Simulation summary

Within rev-vdW-DF2//r2SCAN+rVV10, the reaction O-H* + MoF6 → O-MoF5* + HF at a full inhibitor layer of butylphosphonic acid (bound by BuPO3H2 + OH* → PC4H10O3* + H2O; 3.4 per nm²) on amorphous SiO₂ surface bearing 4.1 OH groups per nm² (1.45 nm² periodic slab model) (remark: not checked against measurements; one patch of a glass that a learned potential made; the slab has a lower form) is found to have a transition-state energy relative to the separated reactants of 2.11 eV, an ETS − EIS, with the adsorbed state as initial state (IS) of 2.62 eV, a reaction energy to the adsorbed products, relative to the separated reactants of 1.60 eV and a ΔE_rxn (separated reactants → separated products) of 1.51 eV.